At the DFT-r2SCAN level, Mo3 Nb2 Ti1 (Cmmm) (remark: metallic, and in good metals electrons carry most of the heat) shows an electronic part of the thermal conductivity at 300 K derived from the electrical resistivity via the W–F law of 54 W m-1 K-1, a K/G of 4.64, a longitudinal sound velocity of 5.49 km/s, a v_t of 2.25 km/s, an average acoustic velocity of 2.54 km/s, a Debye temp. of 298 K and an amorphous limit of the lattice thermal conductivity of 0.86 W m-1 K-1. At the DFT-r2SCAN level, Ca2NiPt2 (Immm) (remark: metallic, and in good metals electrons carry most of the heat) shows an electronic part of the thermal conductivity at 300 K derived from the electrical resistivity via the W–F law of 51 W m-1 K-1, a K/G of 2.41, a longitudinal sound velocity of 4.15 km/s, a v_t of 2.15 km/s, an average acoustic velocity of 2.40 km/s, a Debye temp. of 264 K and an amorphous limit of the lattice thermal conductivity of 0.64 W m-1 K-1. At the DFT-r2SCAN level, Hf1 Zr2 (P6/mmm) (remark: metallic, and in good metals electrons carry most of the heat) shows an electronic part of the thermal conductivity at 300 K derived from the electrical resistivity via the W–F law of 22 W m-1 K-1, a K/G of 1.74, a longitudinal sound velocity of 4.56 km/s, a v_t of 2.60 km/s, an average acoustic velocity of 2.89 km/s, a Debye temp. of 304 K and an amorphous limit of the lattice thermal conductivity of 0.68 W m-1 K-1. According to DFT-r2SCAN, N6 Ti1 Zr5 (C2/m) (remark: metallic, and in good metals electrons carry most of the heat) has an electronic part of the thermal conductivity at 300 K derived from the electrical resistivity via the W–F law of 37 W m-1 K-1, a K/G of 1.68, a longitudinal sound velocity of 8.22 km/s, a v_t of 4.73 km/s, an average acoustic velocity of 5.25 km/s, a Debye temp. of 689 K and an amorphous limit of the lattice thermal conductivity of 1.9 W m-1 K-1. At the DFT-r2SCAN level, Si1 Sn1 Y1 (Cmcm) (remark: metallic, and in good metals electrons carry most of the heat) shows a κ_e at 300 K (Wiedemann–Franz, PBEsol) of 47 W m-1 K-1, a K/G of 1.57, a longitudinal sound velocity of 4.91 km/s, a v_t of 2.88 km/s, an average acoustic velocity of 3.19 km/s, a Debye temp. of 333 K and an amorphous limit of the lattice thermal conductivity of 0.73 W m-1 K-1. At the DFT-r2SCAN level, rock-salt VC (Fm-3m) (remark: metallic, and in good metals electrons carry most of the heat) shows an electronic part of the thermal conductivity at 300 K derived from the electrical resistivity via the W–F law of 21 W m-1 K-1, a K/G of 1.41, a longitudinal sound velocity of 10.3 km/s, a v_t of 6.24 km/s, an average acoustic velocity of 6.90 km/s, a Debye temp. of 991 K and an amorphous limit of the lattice thermal conductivity of 3.0 W m-1 K-1. At the DFT-r2SCAN level, Al1 Ca1 Pd1 (Pbcm) (remark: metallic, and in good metals electrons carry most of the heat) shows an electronic part of the thermal conductivity at 300 K derived from the electrical resistivity via the W–F law of 38 W m-1 K-1, a K/G of 2.22, a longitudinal sound velocity of 4.85 km/s, a v_t of 2.57 km/s, an average acoustic velocity of 2.88 km/s, a Debye temp. of 311 K and an amorphous limit of the lattice thermal conductivity of 0.73 W m-1 K-1. At the DFT-r2SCAN level, Pt1 Rh1 Ta1 Zn1 (I-4m2) (remark: metallic, and in good metals electrons carry most of the heat) shows an electronic part of the thermal conductivity at 300 K derived from the electrical resistivity via the W–F law of 29 W m-1 K-1, a K/G of 2.81, a longitudinal sound velocity of 4.84 km/s, a v_t of 2.38 km/s, an average acoustic velocity of 2.67 km/s, a Debye temp. of 323 K and an amorphous limit of the lattice thermal conductivity of 0.88 W m-1 K-1. At the DFT-r2SCAN level, Cu4 Ti1 (I4/m) (remark: metallic, and in good metals electrons carry most of the heat) shows an electronic part of the thermal conductivity at 300 K derived from the electrical resistivity via the W–F law of 38 W m-1 K-1, a K/G of 2.86, a longitudinal sound velocity of 5.37 km/s, a v_t of 2.62 km/s, an average acoustic velocity of 2.94 km/s, a Debye temp. of 379 K and an amorphous limit of the lattice thermal conductivity of 1.1 W m-1 K-1. According to DFT-r2SCAN, Ge2 La1 Mg1 Ni2 (P-3m1) (remark: metallic, and in good metals electrons carry most of the heat) has an electronic part of the thermal conductivity at 300 K derived from the electrical resistivity via the W–F law of 16 W m-1 K-1, a K/G of 1.86, a longitudinal sound velocity of 5.12 km/s, a v_t of 2.86 km/s, an average acoustic velocity of 3.19 km/s, a Debye temp. of 364 K and an amorphous limit of the lattice thermal conductivity of 0.89 W m-1 K-1. According to DFT-r2SCAN, ScRuZn2 (I4/mmm) (remark: metallic, and in good metals electrons carry most of the heat) has an electronic part of the thermal conductivity at 300 K derived from the electrical resistivity via the W–F law of 48 W m-1 K-1, a K/G of 2.79, a longitudinal sound velocity of 5.13 km/s, a v_t of 2.53 km/s, an average acoustic velocity of 2.84 km/s, a Debye temp. of 343 K and an amorphous limit of the lattice thermal conductivity of 0.93 W m-1 K-1. According to DFT-r2SCAN, LaAgGa2Al (I-4m2) (remark: metallic, and in good metals electrons carry most of the heat) has an electronic part of the thermal conductivity at 300 K derived from the electrical resistivity via the W–F law of 39 W m-1 K-1, a K/G of 1.58, a longitudinal sound velocity of 4.79 km/s, a v_t of 2.80 km/s, an average acoustic velocity of 3.11 km/s, a Debye temp. of 338 K and an amorphous limit of the lattice thermal conductivity of 0.77 W m-1 K-1. At the DFT-r2SCAN level, Hf4 N5 Zr1 (I4/m) (remark: metallic, and in good metals electrons carry most of the heat) shows an electronic part of the thermal conductivity at 300 K derived from the electrical resistivity via the W–F law of 41 W m-1 K-1, a K/G of 1.73, a longitudinal sound velocity of 6.30 km/s, a v_t of 3.60 km/s, an average acoustic velocity of 4.00 km/s, a Debye temp. of 525 K and an amorphous limit of the lattice thermal conductivity of 1.5 W m-1 K-1. At the DFT-r2SCAN level, Sc2ZnAl (Fm-3m) (remark: metallic, and in good metals electrons carry most of the heat) shows an electronic part of the thermal conductivity at 300 K derived from the electrical resistivity via the W–F law of 35 W m-1 K-1, a K/G of 1.58, a longitudinal sound velocity of 6.16 km/s, a v_t of 3.61 km/s, an average acoustic velocity of 4.00 km/s, a Debye temp. of 447 K and an amorphous limit of the lattice thermal conductivity of 1.0 W m-1 K-1. At the DFT-r2SCAN level, Ca1 Ga1 Zn3 (I4mm) (remark: metallic, and in good metals electrons carry most of the heat) shows a κ_e at 300 K (Wiedemann–Franz, PBEsol) of 60 W m-1 K-1, a K/G of 2.18, a longitudinal sound velocity of 4.38 km/s, a v_t of 2.34 km/s, an average acoustic velocity of 2.61 km/s, a Debye temp. of 293 K and an amorphous limit of the lattice thermal conductivity of 0.72 W m-1 K-1. According to DFT-r2SCAN, Ag1 Pd3 Sr2 (R-3m) (remark: metallic, and in good metals electrons carry most of the heat) has an electronic part of the thermal conductivity at 300 K derived from the electrical resistivity via the W–F law of 58 W m-1 K-1, a K/G of 2.55, a longitudinal sound velocity of 3.93 km/s, a v_t of 2.00 km/s, an average acoustic velocity of 2.24 km/s, a Debye temp. of 241 K and an amorphous limit of the lattice thermal conductivity of 0.58 W m-1 K-1. According to DFT-r2SCAN, Au1 Ba1 Ga2 In1 (Imm2) (remark: metallic, and in good metals electrons carry most of the heat) has an electronic part of the thermal conductivity at 300 K derived from the electrical resistivity via the W–F law of 34 W m-1 K-1, a K/G of 2.05, a longitudinal sound velocity of 3.47 km/s, a v_t of 1.89 km/s, an average acoustic velocity of 2.11 km/s, a Debye temp. of 216 K and an amorphous limit of the lattice thermal conductivity of 0.48 W m-1 K-1. According to DFT-r2SCAN, Al3 La1 Pd2 (P6/mmm) (remark: metallic, and in good metals electrons carry most of the heat) has an electronic part of the thermal conductivity at 300 K derived from the electrical resistivity via the W–F law of 47 W m-1 K-1, a K/G of 1.99, a longitudinal sound velocity of 5.41 km/s, a v_t of 2.97 km/s, an average acoustic velocity of 3.31 km/s, a Debye temp. of 372 K and an amorphous limit of the lattice thermal conductivity of 0.90 W m-1 K-1. According to DFT-r2SCAN, Al1 N1 Sc2 Zr1 (P4/mmm) (remark: metallic, and in good metals electrons carry most of the heat) has an electronic part of the thermal conductivity at 300 K derived from the electrical resistivity via the W–F law of 28 W m-1 K-1, a K/G of 1.40, a longitudinal sound velocity of 7.64 km/s, a v_t of 4.63 km/s, an average acoustic velocity of 5.11 km/s, a Debye temp. of 590 K and an amorphous limit of the lattice thermal conductivity of 1.4 W m-1 K-1. According to DFT-r2SCAN, Ge4 Sr3 Zn2 (C2/m) (remark: metallic, and in good metals electrons carry most of the heat) has an electronic part of the thermal conductivity at 300 K derived from the electrical resistivity via the W–F law of 7.7 W m-1 K-1, a K/G of 1.31, a longitudinal sound velocity of 4.53 km/s, a v_t of 2.79 km/s, an average acoustic velocity of 3.08 km/s, a Debye temp. of 315 K and an amorphous limit of the lattice thermal conductivity of 0.67 W m-1 K-1. At the DFT-r2SCAN level, N2 Sc3 Sn2 Ti1 (P3m1) (remark: metallic, and in good metals electrons carry most of the heat) shows an electronic part of the thermal conductivity at 300 K derived from the electrical resistivity via the W–F law of 35 W m-1 K-1, a K/G of 1.49, a longitudinal sound velocity of 6.45 km/s, a v_t of 3.84 km/s, an average acoustic velocity of 4.25 km/s, a Debye temp. of 500 K and an amorphous limit of the lattice thermal conductivity of 1.2 W m-1 K-1. At the DFT-r2SCAN level, Ag6 Al1 Mg1 (P4/mmm) (remark: metallic, and in good metals electrons carry most of the heat) shows an electronic part of the thermal conductivity at 300 K derived from the electrical resistivity via the W–F law of 130 W m-1 K-1, a K/G of 3.51, a longitudinal sound velocity of 4.01 km/s, a v_t of 1.82 km/s, an average acoustic velocity of 2.05 km/s, a Debye temp. of 238 K and an amorphous limit of the lattice thermal conductivity of 0.64 W m-1 K-1. Experiment gives Ga9 Rh2 (Pc) a Debye temperature of 324 K (Ga9 Rh2 type). According to DFT-r2SCAN, Ga9 Rh2 (Pc) (remark: metallic, and in good metals electrons carry most of the heat) has a κ_e at 300 K (Wiedemann–Franz, PBEsol) of 11 W m-1 K-1, a K/G of 1.90, a longitudinal sound velocity of 4.70 km/s, a v_t of 2.61 km/s, an average acoustic velocity of 2.91 km/s, a Debye temp. of 342 K and an amorphous limit of the lattice thermal conductivity of 0.86 W m-1 K-1. According to DFT-r2SCAN, Ga1 In1 Sr1 Zn2 (Imm2) (remark: metallic, and in good metals electrons carry most of the heat) has an electronic part of the thermal conductivity at 300 K derived from the electrical resistivity via the W–F law of 49 W m-1 K-1, a K/G of 1.54, a longitudinal sound velocity of 4.11 km/s, a v_t of 2.43 km/s, an average acoustic velocity of 2.69 km/s, a Debye temp. of 286 K and an amorphous limit of the lattice thermal conductivity of 0.64 W m-1 K-1. According to r2SCAN+rVV10, BaPtSb2 (P2/m) (remark: metallic, and in good metals electrons carry most of the heat) has a r²SCAN Wiedemann-Franz electronic thermal conductivity κ_el at 300 K of 22 W m-1 K-1, a K/G of 2.01, a longitudinal sound velocity of 3.24 km/s, a v_t of 1.77 km/s, an average acoustic velocity of 1.98 km/s, a Debye temp. of 192 K and an amorphous limit of the lattice thermal conductivity of 0.40 W m-1 K-1. At the DFT-r2SCAN level, C2 Ni1 Sc1 (P4/nmm) (remark: metallic, and in good metals electrons carry most of the heat) shows an electronic part of the thermal conductivity at 300 K derived from the electrical resistivity via the W–F law of 23 W m-1 K-1, a K/G of 1.97, a longitudinal sound velocity of 7.96 km/s, a v_t of 4.38 km/s, an average acoustic velocity of 4.88 km/s, a Debye temp. of 671 K and an amorphous limit of the lattice thermal conductivity of 2.0 W m-1 K-1. According to DFT-r2SCAN, Ba2AlSi (Amm2) (remark: metallic, and in good metals electrons carry most of the heat) has a κ_e at 300 K (Wiedemann–Franz, PBEsol) of 4.6 W m-1 K-1, a K/G of 1.54, a longitudinal sound velocity of 3.69 km/s, a v_t of 2.17 km/s, an average acoustic velocity of 2.41 km/s, a Debye temp. of 220 K and an amorphous limit of the lattice thermal conductivity of 0.42 W m-1 K-1. According to DFT-r2SCAN, S1 Sb1 Sc2 (R-3m) (remark: metallic, and in good metals electrons carry most of the heat) has an electronic part of the thermal conductivity at 300 K derived from the electrical resistivity via the W–F law of 18 W m-1 K-1, a K/G of 1.58, a longitudinal sound velocity of 5.70 km/s, a v_t of 3.34 km/s, an average acoustic velocity of 3.71 km/s, a Debye temp. of 398 K and an amorphous limit of the lattice thermal conductivity of 0.90 W m-1 K-1. At the DFT-r2SCAN level, CaPt4Ag (F-43m) (remark: metallic, and in good metals electrons carry most of the heat) shows an electronic part of the thermal conductivity at 300 K derived from the electrical resistivity via the W–F law of 29 W m-1 K-1, a K/G of 2.38, a longitudinal sound velocity of 4.23 km/s, a v_t of 2.20 km/s, an average acoustic velocity of 2.46 km/s, a Debye temp. of 280 K and an amorphous limit of the lattice thermal conductivity of 0.70 W m-1 K-1. According to DFT-r2SCAN, C1 Sc6 Sn2 (Fm-3m) (remark: metallic, and in good metals electrons carry most of the heat) has an electronic part of the thermal conductivity at 300 K derived from the electrical resistivity via the W–F law of 14 W m-1 K-1, a K/G of 2.20, a longitudinal sound velocity of 5.33 km/s, a v_t of 2.84 km/s, an average acoustic velocity of 3.17 km/s, a Debye temp. of 344 K and an amorphous limit of the lattice thermal conductivity of 0.81 W m-1 K-1. At the DFT-r2SCAN level, Al6 Ta1 Ti1 (P4/mmm) (remark: metallic, and in good metals electrons carry most of the heat) shows an electronic part of the thermal conductivity at 300 K derived from the electrical resistivity via the W–F law of 46 W m-1 K-1, a K/G of 1.18, a longitudinal sound velocity of 7.26 km/s, a v_t of 4.58 km/s, an average acoustic velocity of 5.04 km/s, a Debye temp. of 599 K and an amorphous limit of the lattice thermal conductivity of 1.5 W m-1 K-1. At the r2SCAN+rVV10 level, Hf2 P1 Se2 (R-3m) (remark: metallic, and in good metals electrons carry most of the heat) shows a r²SCAN Wiedemann-Franz electronic thermal conductivity κ_el at 300 K of 14 W m-1 K-1, a K/G of 1.53, a longitudinal sound velocity of 3.39 km/s, a v_t of 2.00 km/s, an average acoustic velocity of 2.22 km/s, a Debye temp. of 236 K and an amorphous limit of the lattice thermal conductivity of 0.53 W m-1 K-1.